## HfZrS4, Ta substituting for Hf in a sheet, 16.7% Ta
PBEsol results
E_vac − EF: 5.32 eV

## Sn, (100)-cut slab, roughly 12 Å in thickness, outermost Sn sites occupied by Sb
PBE results
E_vac − EF: 4.27 eV

## Bi2NiPd (11-20) surface in P-3m1, slab thickness = 4.3 Å
PBE results
E_vac − EF: 3.81 eV

## Sr, (10-10)-cut slab, thickness: approx. 11 Å
vdW-DF-cx results
E_vac − EF: 2.68 eV

## SnGeBi4Se8 in Cm, sheet, 2 layers
r²SCAN+D3(BJ) results
remark: doubtful: the k-mesh, or the interpolation on it, may be too coarse
E_vac − EF: 5.76 eV

## GeAs, point defect Al_Ge (site 3 of 3) in a sheet, dopant: Al, 16.7%
PBEsol results
E_vac − EF: 5.38 eV

## In3P2Sb (010) surface in Imm2, slab thickness = 6.4 Å
PBEsol+D3(BJ) results
E_vac − EF: 4.45 eV

## β-MoGe2 in I4/mmm, (001) surface, 8.2 Å film
PBEsol results
E_vac − EF: 4.46 eV